Calculated properties

r2SCAN+rVV10 gives one Cd atom on free-standing monolayer 1H-WS2 with a vacancy of one W and three of its S neighbours (cut from the upper face) (where it lands from above) (remark: this method missed its lab check) an out-of-plane position relative to the sheet centre plane of 1.17 Å.

r2SCAN+rVV10 predicts that single Re atom on Se-deficient freestanding monolayer InSe, one Se atom removed from the top surface (activated state for permeation through the membrane) has an out-of-plane position relative to the sheet centre plane of -2.67 Å, a Bader partial charge of rhenium of 0.25 e, an atomic moment of rhenium by Hirshfeld analysis of 0.42 μ_B, a total magnetic moment of 1 μ_B, a minimum Re–Se separation of 2.21 Å and a minimum Re–In separation of 2.67 Å.

r2SCAN+rVV10 predicts that one O atom on free-standing monolayer h-BN with a Stone–Wales defect (the relaxed defect's two sides differ, and one is called the upper, at its deepest site) (remark: bonds of the sheet break open; new bonds form within the sheet; the atom heals the defect) has a height h relative to the sheet's mid-plane (positive above) of 1.43 Å, an AIM atomic charge q(O) of -0.84 e, a magnetic moment in the PAW sphere of O of 0.00 μ_B, a minimum interatomic distance d$_{min}$ between guest oxygen and the sheet's boron of 1.47 Å, a minimum interatomic distance d$_{min}$ between guest oxygen and the sheet's nitrogen of 1.51 Å and a displacement of the most displaced sheet atom of 1.25 Å.

r2SCAN+rVV10 predicts that one Br atom on free-standing monolayer h-BN with a Stone–Wales defect (incident from below and resting where it lands, relaxed defect with inequivalent faces) (remark: bonds of the sheet break open; new bonds form within the sheet; the atom heals the defect) has a height h relative to the sheet's mid-plane (positive above) of -2.74 Å, an AIM atomic charge q(Br) of -0.23 e, a magnetic moment in the PAW sphere of Br of 0.50 μ_B, a minimum interatomic distance d$_{min}$ between guest bromine and the sheet's nitrogen of 2.71 Å, a displacement of the most displaced sheet atom of 1.04 Å and a total spin magnetic moment of 1 μ_B.

r2SCAN+rVV10 gives one Cs atom on substrate-free monolayer 1H-WSe$_2$ with a W-centred vacancy including three of its first-shell Se atoms (cut from the top face) (activated state for permeation through the membrane) (remark: the saddle is unconfirmed) an out-of-plane position relative to the sheet centre plane of -0.80 Å, a Bader partial charge of cesium of 0.65 e, an atomic moment of cesium by Hirshfeld analysis of 0.01 μ_B, a total magnetic moment of 1 μ_B, a minimum Cs–Se separation of 3.02 Å and a minimum Cs–W separation of 3.20 Å.

r2SCAN+rVV10 predicts that one Sc atom on free-standing monolayer 1H-WS2 with O in place of one S of the upper face (where it lands from below) (remark: this method missed its lab check) has an out-of-plane position relative to the sheet centre plane of -3.33 Å.